Simulation summary

We ran MACE-MPA-0 (machine-learned potential) on Li3SbNi2O6 in C2/c and found that its shear modulus (Hill average) is 56.61 GPa, its Young's modulus (Hill average) is 143.7 GPa, its highest zone-centre vibration of the computed cell is 638.7 cm⁻¹, its energy relative to the C2/m order with 67% unlike pairs is 77.58 meV/atom, its Poisson's ratio (Hill average) is 0.269 and its longitudinal speed of sound in a polycrystal is 6.022 km/s.
In experiments on CdS (P63mc), the shear modulus is 15 GPa. In experiments on CdS (hexagonal, P63mc), the Young's modulus is 42 GPa (polycrystal, 293 K) and the Poisson's ratio is 0.38 (polycrystal, 293 K). When rock-salt CdS in Fm-3m is calculated with PBEsol, the shear modulus (Hill average) is 38.00 GPa, the Young's modulus (Hill average) is 99.14 GPa, the elastic constant C11 is 144.9 GPa, the elastic constant C12 is 54.23 GPa, the elastic constant C44 is 33.76 GPa and the Poisson's ratio (Hill average) is 0.304.
We ran WC on BaS$_{2}$ in C2/c, no. 15 and found that its shear modulus (Hill average) is 13.74 GPa, its Young's modulus (Hill average) is 37.09 GPa, its Poisson's ratio (Hill average) is 0.350, its longitudinal speed of sound in a polycrystal is 3.910 km/s, its transverse speed of sound in a polycrystal is 1.878 km/s and its elastic Debye temperature is 205.5 K.
We ran PET-OMAD-S (machine-learned potential) on Ta2WN3 in P-62m and found that its shear modulus (Hill average) is 172.5 GPa, its Young's modulus (Hill average) is 438.0 GPa, its elastic constant C11 is 509.2 GPa, its elastic constant C12 is 237.0 GPa, its elastic constant C13 is 175.4 GPa and its elastic constant C33 is 668.7 GPa.
We ran SCAN on Li$_{3}$AuO in Pm-3m, no. 221 and found that its shear modulus (Hill average) is 37.26 GPa, its Young's modulus (Hill average) is 92.19 GPa, its elastic constant C11 is 97.28 GPa, its elastic constant C12 is 39.05 GPa and its elastic constant C44 is 43.95 GPa.
We ran EAM (force field) on Co$_{3}$NiCu in R3m, no. 160 and found that its shear modulus (Hill average) is 66.26 GPa, its Young's modulus (Hill average) is 175.1 GPa, its elastic constant C11 is 281.0 GPa, its elastic constant C12 is 119.3 GPa, its elastic constant C13 is 92.80 GPa and its elastic constant C33 is 296.8 GPa.
Experiment gives CaTiO3 (perovskite, Pnma) a shear modulus of 104 GPa (isotropic aggregate value). When cubic CaTiO$_{3}$ is calculated with optB88-vdW, the shear modulus (Hill average) is 107.2 GPa, the Young's modulus (Hill average) is 269.1 GPa, the elastic constant C11 is 348.7 GPa, the elastic constant C12 is 100.4 GPa and the elastic constant C44 is 97.22 GPa.
We ran MACE-MPA-0 (machine-learned potential) on MnFe$_{6}$Pt in P4/mmm, no. 123 and found that its shear modulus (Hill average) is 51.73 GPa, its Young's modulus (Hill average) is 137.1 GPa, its elastic constant C11 is 160.9 GPa, its elastic constant C12 is 95.22 GPa, its elastic constant C13 is 131.5 GPa and its elastic constant C33 is 168.9 GPa.